Simulation summary

* rhombohedral Sb2Se3 (R-3m): PET-OMAD-S+D3(BJ) (machine-learned potential) shear modulus (Hill average) 23.17 GPa, Young's modulus (Hill average) 60.13 GPa, elastic constant C11 82.92 GPa, elastic constant C12 28.68 GPa, elastic constant C13 38.47 GPa, elastic constant C33 68.51 GPa
* CdCu3S3Se (Amm2): PET-MAD-S 1.6 (machine-learned potential) shear modulus (Hill average) 14.10 GPa, Young's modulus (Hill average) 39.76 GPa, Poisson's ratio (Hill average) 0.410, longitudinal speed of sound in a polycrystal 4.274 km/s, transverse speed of sound in a polycrystal 1.669 km/s, elastic Debye temperature 208.9 K
* strontium chromium oxide SrCrO4 (I4_1/amd): PBEsol shear modulus (Hill average) 21.15 GPa, Young's modulus (Hill average) 57.35 GPa, elastic constant C11 122.9 GPa, elastic constant C12 16.99 GPa, elastic constant C13 38.86 GPa
* calcium chloride CaCl2 (Fm-3m): PBE shear modulus (Hill average) 12.58 GPa, Young's modulus (Hill average) 34.09 GPa, elastic constant C11 86.94 GPa, elastic constant C12 15.09 GPa, elastic constant C44 5.09 GPa
* indium gallium aluminum phosphide In3Ga2AlP6 (C222): PET-OMAD-S (machine-learned potential) shear modulus (Hill average) 34.37 GPa, Young's modulus (Hill average) 88.89 GPa, Poisson's ratio (Hill average) 0.293, Vickers hardness (empirical estimate) 5.190 GPa, longitudinal speed of sound in a polycrystal 5.258 km/s, transverse speed of sound in a polycrystal 2.845 km/s
* ScIn2GaO6 (R3): LDA shear modulus (Hill average) 74.04 GPa, Young's modulus (Hill average) 197.2 GPa, elastic constant C11 327.1 GPa, elastic constant C12 175.8 GPa, elastic constant C13 131.2 GPa
* Al2SbAs (P-4m2): SevenNet-l3i5 (machine-learned potential) shear modulus (Hill average) 22.74 GPa, Young's modulus (Hill average) 60.38 GPa, elastic constant C11 88.66 GPa, elastic constant C12 35.65 GPa, elastic constant C13 47.67 GPa, elastic constant C33 87.25 GPa
* copper indium scandium oxide Cu2InScO4 (P-3m1): PBE shear modulus (Hill average) 40.89 GPa, Young's modulus (Hill average) 110.9 GPa, elastic constant C11 182.8 GPa, elastic constant C12 66.88 GPa, elastic constant C13 94.74 GPa